Simulation summary

compound & space group & system & theory & length of the most stretched Si–C bond at 33% tensile strain [Å] \\
\hline
SiC & No. 216 & under uniaxial strain perpendicular to (110), in-plane lattice parameters fixed & r²SCAN & 2.344 \\